Calculated properties

Formula & Symmetry & Theory & Result \\
\hline
La2MnTiO6 & Fm-3m & r²SCAN+U & total magnetic moment per atom 0.00 μB/atom \\
CsFe(SO4)2 & P-3m1 & r²SCAN+U & theoretical density 3.22 g cm⁻³; formation energy with respect to competing phases 28 meV atom⁻¹ \\
CoB2O4F2 & Cm & r²SCAN+rVV10 & highest magnetic moment on any atom 1.71 μB; saturation magnetic polarisation Js 0.00 T; E(lowest non-FM order) − E(FM) -5 meV per magnetic atom \\
Cr2CF2 & P6_3mc & r²SCAN+rVV10 & ΔHf -1.63 eV per atom \\